At the DD-r2SCANH level, zinc-blende AlP shows a smallest vertical gap relative to the band gap E_g, both from DD-r2SCANH of 2.02 eV.
According to DFT (r2SCAN), LaMn2Pt3 (P6/mmm) has a crystallographic density D_x of 12.45 g/cm3, a signed distance to the hull of all other phases (positive above) of 81 meV atom⁻¹, a cohesion energy of 5.42 eV atom⁻¹ and a total DOS at the Fermi energy of 0.41 per eV per atom.